Computed values

formula & space group & system & functional & remark & result \\
\hline
ZrPt2Ni & P4/mmm & - & optPBE-vdW & - & Debye temperature from elastic wave velocities 330.1 K \\
monoclinic Sc$_2$CuAgSn$_2$S$_6$ & Cm, #8 & +2% [100] uniaxial strain, lateral dimensions fixed & DFT (PBEsol) & doubtful & static dielectric constant ε$_0$ 37.5 \\
tetragonal Nb-Au compound Nb$_7$Au & P4/mmm, #123 & pressure: 16 GPa & LDA (VWN) & - & N(E) within ~0.2 eV of E$_F$ 0.847 states/eV per atom \\
tetragonal Cs$_2$TiBr$_5$I & I4mm, #107 & - & DFT (PBEsol) & doubtful & electron band mass 1.77 mₑ \\